Simulation summary

We ran r²SCAN on a freestanding sheet of Ta₃Mo₃S₅NSe₆ (middle pair) (remark: doubtful: the reference from which the result counts may be unsound) and found that its interaction energy of the pair (negative for attraction) is -0.526 eV.
We ran r2SCAN+rVV10 on rhombohedral GaAlP₂ (11-20) (R-3m) (9.6 Å film) and found that its surface energy is 1.15 J/m2.
We ran BEEF-vdW on P_Se (site 1 of 2) in orthorhombic Y₅PtSe₄ (Fmmm) (1 in 12) (remark: doubtful: it includes the strain energy of another functional's geometry) and found that its substitution energy is 0.21 eV.
When tetragonal Y₂NiZn (110) (P4/mmm) (12.1 Å film) is calculated with HSE, the density of states within about 0.2 eV of the Fermi level is 0.555 states/eV per atom.
We ran GGA-PBEsol on Co substituting for Ni in MgLaNi2Si2 (C2/m) (1 in 8) and found that its density of states within about 0.4 eV of the Fermi level is 0.615 states/eV per atom.
We ran r2SCAN+SOC on the (110) surface of WSnS3Se (Imm2) (15.3 Å film) and found that its surface energy is 0.26 J/m2.
We ran r²SCAN on orthorhombic Cd₂OS (Pnma) and found that its lattice constant a is 5.917 Å, its lattice constant b is 3.707 Å and its lattice constant c is 13.81 Å.
We ran GGA-PBEsol on tetragonal Li₂TlAsS₄ (100) (I-42m) (13.2 Å film) and found that its ionization energy is 5.94 eV.